Calculated properties

crystal & symmetry & system & functional & remark & result \\
\hline
Cu2GaFeO4 & P-6m2 & +0.75% shear strain between [1-100] and [0001] & DFT-PBEsol & - & near-Fermi-level density of states (DOS, window half-width ≈ 0.4 eV) 0.367 states/eV per atom; degree of spin polarisation around E_F -91.14 %; maximum local spin moment 0.922 Bohr magnetons \\
KNCO & R3m & - & DFT-HSE06 & - & ρ 1.650 g cm⁻³; avg. NN distance r_NN 1.598 Å; cell parameter a 4.206 Å; unit-cell parameter c 15.98 Å; average K-site bond length (6 nearest neighbors) 2.837 Å \\
CuYO3 & R-3c & ε_biax = +1.6% in the (0001) plane & DFT-PBEsol & - & atomic volume 10.7 Å3/atom \\
TiZr2TaN2 & Amm2 & - & SCAN & - & power reflection coefficient at 589 nm 49.84 %; RI at 589 nm 3.309; optical extinction coefficient at a wavelength of 589 nm 2.797; RI at 193 nm 1.879; optical extinction coefficient at a wavelength of 193 nm 2.110 \\
Bi3SbS3 & P21/m & - & DFT-r2SCAN & - & average electron effective mass 0.16 m_e \\
Ti4Ni2Si3Ge & Amm2 & - & MACE-MPA-0 (machine-learned potential) & - & isotropic shear modulus μ (Hill approximation) 85.51 GPa; VRH Young's modulus 218.1 GPa; Hill-averaged Poisson ratio 0.275; v_L (polycrystal) 7.088 km s⁻¹; shear sound speed (polycrystalline) 3.948 km s⁻¹; Θ_D (elastic) 541.8 K \\
NiPd2Fe & P2/m & - & EAM (force field) & - & isotropic shear modulus μ (Hill approximation) 50.20 GPa; VRH Young's modulus 136.9 GPa; Hill-averaged Poisson ratio 0.364; v_L (polycrystal) 4.785 km s⁻¹; shear sound speed (polycrystalline) 2.212 km s⁻¹; Θ_D (elastic) 313.5 K \\
AgPt2Ru3 & Cm & ε_biax = -1% in the (001) plane & MS0 & - & near-Fermi-level density of states (DOS, window half-width ≈ 0.2 eV) 1.021 states/eV per atom \\
Sr2RuAuZn6 & C2/m & - & r2SCAN+SOC & doubtful: it includes the strain energy of another functional's geometry & E_form -0.25 eV atom⁻¹ \\
Ge6SiC & P3m1 & ε_biax = -3.6% in the (0001) plane & GFN1-xTB (tight binding) & - & atomic volume 20.2 Å3/atom \\
C6H5FN2 & P-1 & at p = 6 GPa & r2SCAN+D3(BJ) & - & theoretical E_g^dir 3.446 eV \\
Ba3GeAlSn2 & Imm2 & - & r2SCAN+D3(BJ)-ATM+SOC & - & atomic volume 34.5 Å3/atom \\